Simulation summary

Formula	Case	Theory	Remark	Energy of mixing from HfZrSe4 and HfSnSe4 as such sheets [meV/atom]
SnZrHf<sub>2</sub>Se<sub>8</sub>	freestanding sheet	DFT (PBE)	doubtful: it includes the strain energy of another functional's geometry	12.46